HSE06 run on oxygen vacancy near the a-HfO₂/a-InGaZn₄O₇ interface, d_int = 6.7 Å (in a-InGaZn₄O₇, from interface #1) (remark: one site in one model; one charge is only metastable; a lower structure may be missing; this method missed its lab check) finished: (+2/+1) charge transition level above the VBM of amorphous InGaZn₄O₇ = 4.13 eV
r2SCAN+rVV10 run on polar orthorhombic (Pca21) ZrO₂ with Zn on 3.12% of the cation sites and Mo on 3.12% of the cation sites, stress-free, one Zr₃₀ZnMoO₆₄ SQS, monodomain, 1 = long axis, 3 = polarization direction with fluorite as the nonpolar reference (remark: not checked against measurements) finished: elastic stiffness coefficient c11 (Voigt notation) = 329 GPa, elastic stiffness coefficient c22 (Voigt notation) = 366 GPa, elastic stiffness coefficient c33 (Voigt notation) = 360 GPa, elastic stiffness coefficient c23 (Voigt notation) = 118 GPa, elastic stiffness coefficient c13 (Voigt notation) = 93 GPa, elastic stiffness coefficient c12 (Voigt notation) = 124 GPa
r2SCAN run on amorphous In-Ga-Zn oxide (In:Ga:Zn = 2:1:1), O atom (bonded to 4 In; 3.69 Å from the defect) at an O vacancy (charge 0; the missing O was bonded to 4 In; nearest metals In at 1.9 Å, In at 2.2 Å, In at 2.6 Å, In at 2.7 Å and Zn at 3.2 Å) (remark: such values missed their lab check; a learned potential made the glass) finished: ¹⁷O C_Q = -1.33 MHz, EFG tensor asymmetry = 0.47
HSE06 on r2SCAN geometries (VASP) run on GaP in F-43m, Zn on Ga's site at the antiphase boundary on (110), after sliding sideways from the ideal structure, charge -1 (remark: not checked against measurements; the reference site may not be converged) finished: E_seg at the site nearest the fault plane, negative for binding = 0.273 eV, segregation energy at the lowest-energy site near the fault (negative = bound) = -0.078 eV
r2SCAN+rVV10 run on one Co atom on free-standing graphene with a single C vacancy, at 2% biaxial tension, where it lands finished: electrons lost by Co according to Bader charge analysis = 0.66 e, m_Hirshfeld(Co) = 0.41 Bohr magnetons, total magnetic moment = 1 Bohr magnetons, shortest Co–C distance d_min = 1.76 Å
one-shot HSE06 on r2SCAN+rVV10 orbitals and geometries run on substrate-free HfO₂ film 5 cation layers thick, cut parallel to the (101) plane of the tetragonal P42/nmc crystal, Miller indices refer to a 3.6 × 3.6 × 5.2 Å cell, 1×2 supercell, clean surfaces (remark: not checked against measurements; it may have no barrier to the lower form; only metastable; the k-mesh can miss a band edge) finished: energy from the valence band maximum to the vacuum level (average of both surfaces) = 8.02 eV, depth of the conduction band minimum below the vacuum level, averaged over both faces = 1.87 eV, calculated band gap (counting any surface states) = 6.16 eV
collision-limit rate theory on ωB97M-V//ωB97X-D3(BJ) run on the gas-phase ligand exchange In(CH3)3 + Al(CH3)2Cl → In(CH3)2Cl + Al(CH3)3 (remark: not checked against measurements; no saddle was found, and the real rate may be far lower) finished: upper limit to log₁₀ k at 100 °C (high-pressure limit, k in cm³ molecule⁻¹ s⁻¹) = -11.7, upper limit to log₁₀ k at 200 °C (high-pressure limit, k in cm³ molecule⁻¹ s⁻¹) = -11.3, upper limit to log₁₀ k at 300 °C (high-pressure limit, k in cm³ molecule⁻¹ s⁻¹) = -11.1, upper limit to log₁₀ k at 400 °C (high-pressure limit, k in cm³ molecule⁻¹ s⁻¹) = -10.9
r2SCAN run on wurtzite ZnO in P6₃mc, Mo_Zn center, charge state +4 (remark: such values missed their lab check, which had only other elements) finished: average change in zinc 2p binding energy from its perfect-crystal value for 3 atoms 3.3 Å from the defect center (initial-state approximation) = 2.15 eV, average change in zinc 2p binding energy from its perfect-crystal value for 6 atoms 3.4 Å from the defect center (initial-state approximation) = 1.88 eV, initial-state ΔBE(Zn 2p) vs. defect-free crystal (single atom at r = 3.5 Å from defect center) = 1.95 eV, initial-state ΔBE(Zn 2p) vs. defect-free crystal (single atom at r = 5.5 Å from defect center) = 2.09 eV
LAK on r2SCAN geometries run on amorphous indium gallium zinc oxide with an atomic ratio of In:Ga:Zn = 3:1:2, O atom (bonded to 3 In; 3.31 Å from the defect) at interstitial H (charge -1; as a hydroxyl; nearest metals Ga at 2.5 Å, In at 2.8 Å, Zn at 2.8 Å, Zn at 3.2 Å and Ga at 3.3 Å) (remark: such values missed their lab check; a learned potential made the glass; it may ionize in a larger cell; metals trap two of the electrons, and in HSE06 such forms are almost never as stable as charge +1) finished: ¹⁷O C_Q = 3.83 MHz
a collision-limit estimate on CCSD(T)//PBE0-D3(BJ) run on the gas-phase reaction Y(NEt2)3 → Y(NEt2)2 + NEt2 (remark: not checked against measurements) finished: upper bound on log10(k∞/s⁻¹) at 200 °C = -19.6, upper bound on log10(k∞/s⁻¹) at 300 °C = -12.5, upper bound on log10(k∞/s⁻¹) at 400 °C = -7.5
ωB97M-V//ωB97X-D3(BJ) run on gaseous NbF⁻, anion of: niobium monofluoride (remark: a ground state's spin is unsure) finished: multiplicity of the most stable spin state = 4
RPBE on r2SCAN+rVV10 geometries run on wurtzite Zn₀.₆₇Mg₀.₃₃O(0001) film sandwiched between Ti-terminated TiN(111) electrodes under short-circuit conditions, 8 cation monolayers, zigzag-chain minority-cation order, rs-TiN epitaxially strained to the film, single-domain state (remark: the same calculation in HSE06 missed its lab check; the electrode is strained by up to 6.1%; an interface reacted; carriers spilled into the film in r2SCAN+rVV10, so barriers and fields reflect a pinned band edge, not the interface) finished: electron barrier height for polarization directed away from the interface = -1.16 eV, electron Schottky barrier height with polarization pointing toward the interface = 0.23 eV, E_F − E_V at the interface that the polarisation points away from = 2.97 eV, p-type Schottky barrier with polarisation pointing towards the interface = 1.57 eV
DD-PBE0 on HSE06 geometries run on α-quartz SiO₂ in P3₂21, C_O-C_Si pair, charge -1, spin 1/2, about C1 symmetry, nucleus: Si with 4 O at 1.65 to 1.75 Å and 1 C at 2.08 Å, 2.08 Å from the atom with the most spin (remark: this charge is never the stable one) finished: integrated spin magnetization in the atom's Voronoi volume = -0.007 electrons
HSE06 on r2SCAN geometries run on low-density amorphous structure of InGaZnO₄ at 5.53 grams per cubic centimetre, O atom (bonded to 1 In and 2 Ga; 2.97 Å from the defect) at an O vacancy (charge +2; the missing O was bonded to 1 In and 2 Ga; nearest metals In at 2.3 Å, Ga at 2.5 Å, Zn at 2.9 Å, Ga at 3.1 Å and Ga at 3.5 Å) (remark: such values missed their lab check; a learned potential made the glass) finished: ¹⁷O C_Q = 3.85 MHz
r2SCAN ΔSCF on HSE06 geometries run on a-HfO₂/a-InGa₃Zn₂O₈ stack, O atom (bonded to 2 Ga at 1.86 to 1.87 Å and 1 Zn at 2.00 Å; 3.6 Å into the amorphous InGa3Zn2O8 from the interface) in a stack (remark: atoms' shifts narrowly missed their lab check; one small model of the interface) finished: O 1s BE shift (reference: mean peak position inside the amorphous InGa₃Zn₂O₈ film) = 0.27 eV
RPBE//r2SCAN+rVV10 run on 4H-SiC(0001), with one OH on each top Si atom, reaction O-H* + HfCl4 → O-HfCl3* + HCl (first ligand exchange), 0.98 nm² cell (remark: not checked against measurements; on the hexagonally stacked one of this polytype's two terraces) finished: adsorption energy before reaction (negative if bound) = 0.76 eV, reaction energy ΔE, separated reactants → separated products = 0.18 eV, E(adsorbed products) − E(separated reactants), before desorption = 0.18 eV, energy needed to release the adsorbed product into the gas phase = 0.00 eV
HSE06 at r2SCAN's lattice run on alpha-GaN, Si_Ga center, charge +1, C3v symmetry, local vibrational mode: the highest of 5, 2-fold degenerate (remark: may lie within the host's longitudinal optical band) finished: harm. freq. = 784 cm-1
a mean-field microkinetic model on r2SCAN+rVV10//rev-vdW-DF2 (worse than guessing on published processes) run on Ni(tmeda)Cl₂/purge/Si₃H₈/purge thermal ALD process for NiSi₂ on NiSi₂(111) (Si termination), doses: 10 Pa for 2 s then 100 Pa for 10 s, with 5 s purges, tmeda: tetramethylethylenediamine (remark: this model missed its lab check; growth from the precursor alone may be false; the model has no sink for the precursor's carbon, so any that stays limits growth; some by-products' volatility is assumed; the precursor may be bound too weakly, as this method favours another spin; saturation is unsure, as dense layers rebuild the surface; no growth of NiSi2; that may be false, as this functional puts deposition too far uphill; not yet steady) finished: net GPC (Ni, 100 °C) = 0.00 atoms/nm², net GPC (Si, 100 °C) = 0.00 atoms/nm²
LAK on r2SCAN geometries run on amorphous In-Ga-Zn oxide (In:Ga:Zn = 1:1:2), O atom (bonded to 3 In and 1 Zn; 2.97 Å from the defect) at an O vacancy holding one H (charge -1; as H on metal; the missing O was bonded to 2 In and 2 Zn; nearest metals In at 1.7 Å, Zn at 1.9 Å, Zn at 2.0 Å, Zn at 2.6 Å and Zn at 3.3 Å) (remark: such values missed their lab check; a learned potential made the glass; it may ionize in a larger cell; metals trap two of the electrons, and in HSE06 such forms are almost never as stable as charge +1; includes a lasting rearrangement of the glass) finished: ¹⁷O C_Q = -1.95 MHz
r2SCAN+rVV10 run on wurtzite GaN with Mg on 12.5% of the cation sites and Ti on 12.5% of the cation sites, stress-free, one quasi-random Ga36Mg6Ti6N48 cell (remark: not checked against measurements) finished: a-axis lattice constant = 3.218 Å, c-axis lattice parameter = 5.171 Å
LDA run on t-phase ZrO₂ (P42/nmc) with 3.12% Mg (cation-site basis) and 1.56% compensating O vacancies (O-site basis), lattice-matched to the polar phase's (001) plane under 0% biaxial strain, own minimum-energy orientation, cation disorder from a single Zr₃₁MgO₆₃ SQS (remark: the same calculation in r2SCAN+rVV10 missed its lab check) finished: average low-frequency dielectric constant at constant strain = 44.8, ε_⊥ at constant strain (4-fold axis in-plane) = 57.2, smallest eigenvalue of the static ε_r tensor at zero strain change = 20.3, intermediate principal static dielectric constant (strain-clamped) = 54.6, largest principal low-frequency dielectric constant, clamped (fixed strain) = 59.6
PBE0-D3(BJ) on r2SCAN+rVV10 geometries run on H-containing amorphous SiOCN (11 at.% H, simulated as Si₄₀O₄₀N₁₈C₁₀H₁₄), reaction Si-C + HF → Si-F + H-C of one molecule with one Si-C bond, bond with the minimum transition-state energy among those sampled (remark: barely checked against measurements; the glass is a bond-switching model; probably about 0.2 eV too low, to judge by coupled cluster on molecules) finished: activation barrier ΔE‡ referenced to the molecule's most stable precursor state at the bond = 1.15 eV
RPBE run on the Σ11 (332)[1-10] symmetric tilt grain boundary in bcc Nb (remark: not checked against measurements) finished: W_sep = 3.32 J m⁻²
r2SCAN+rVV10 run on one Ru atom on free-standing monolayer 1H-WSe2 with one Se vacancy in the upper face (remark: not checked against measurements; from below, a trap on the path costs more to leave; assumes that the spin changes freely) finished: activation energy for passing through the sheet from above, starting from the landing site = 3.71 eV, through-sheet diffusion barrier from below, starting at the landing site = 0.95 eV
r2SCAN+rVV10 run on 9-cation-layer CeO₂(110) slab (fluorite, Fm-3m) in vacuum, before adsorption (remark: not checked against measurements; the k-mesh can miss a band edge) finished: average bulk-based EA of the two surfaces = 3.32 eV
HSE06 run on SrIn in Fdd2, relaxed using the r2SCAN functional, c the shortest axis and b the longest (remark: its Fermi surface is small, so slight doping could change this greatly) finished: resistivity–mean free path product for transport along a, constant-λ approximation = 117 ×10⁻¹⁶ Ω m², ρ₀λ product along b (constant mean free path approximation) = 180 ×10⁻¹⁶ Ω m², ρ₀λ product along c (constant mean free path approximation) = 253 ×10⁻¹⁶ Ω m², ρλ product (constant mean free path, from the direction-averaged conductivity) = 166 ×10⁻¹⁶ Ω m²
rev-vdW-DF2 run on bond-scission step SiH₂N(C(CH₃)(NCH(CH₃)₂))(CH(CH₃)₂)(ad) → H(ad) + SiHN(C(CH₃)(NCH(CH₃)₂))(CH(CH₃)₂)(ad) on the Si-terminated (111) facet of CoSi₂ (remark: not checked against measurements) finished: ΔE of reaction with adsorbates at infinite separation = -0.07 eV
HSE06 run on O vacancy near the interface of m-ZrO₂(001) on a-SiO₂, 0.6 Å from interface 1 in a-SiO₂, coordinated by 1 Si and 1 Zr (remark: one site in one model; this method missed its lab check) finished: a_iso (91Zr, atom with the most spin, q = +1) = 75.9 MHz
rev-vdW-DF2 run on the reaction SiH2Cl2* → SiHCl2* + H* on Si-terminated C49-TiSi2(021) (axes a < c < b) (remark: not checked against measurements) finished: ΔE of reaction with adsorbates at infinite separation = -1.03 eV
harmonic transition-state theory on rev-vdW-DF2 run on the reaction SiI4* → SiI3* + I* on Ni-terminated δ-Ni2Si(100) (axes b < a < c) (remark: this method missed its lab check on barriers; the saddle has no imaginary mode on a rigid slab; the barrier may be too low, as DFT didn't follow the whole path; it probably has a faster way to split; the saddle is mainly another motion than the bond's breaking) finished: log10 of the rate constant of the forward reaction in s⁻¹ at 200 °C = 12.3, log10 of the rate constant of the forward reaction in s⁻¹ at 300 °C = 12.3, log10 of the rate constant of the forward reaction in s⁻¹ at 400 °C = 12.3, log10 k_b (s⁻¹ per site, unit coverages) at 300 °C = -6.6, log₁₀ of the surface reaction probability per collision from the gas phase at 300 °C = 0.0
HSE06 run on alpha-Al₂O₃ in R3̄c, Sb_Al center, total magnetic moment 0 μB for q = +2 and 1 μB for q = +1 (remark: one charge is never the lowest (negative U)) finished: (+1/+2) defect level above the top of the valence band = 4.36 eV, (+1/+2) defect level below the bottom of the conduction band = 3.75 eV
r2SCAN run on (110)-oriented copper with 8.4 × 10¹⁴ chlorine atoms/cm² added to its bare surface, recoil ejection of Cl from the surface, 0.72 nm² slab at 0 K, outermost Cl launched along the outward normal, 2 bonds to substrate Cu finished: mean length of its Cl-Cu bonds to the surface (before the kick) = 2.21 Å, pre-kick Bader charge of the kicked Cl = -0.49 e, average Bader charge on the bonded Cu neighbours prior to recoil = 0.30 e